DFT results

Compound; System; Theory; Remark; Nearest-neighbour N_ads–Si_surf distance [Å]; N–H bond length in the adsorbate [Å]
NH₂/WSi₂(112) adsorption system (tetragonal phase, Si-terminated, 14.5 Si/nm² preadsorbed); slab cell with a surface area of 1.24 nm²; rev-vdW-DF2; the search may have missed a lower arrangement of the layer; 1.73; 1.02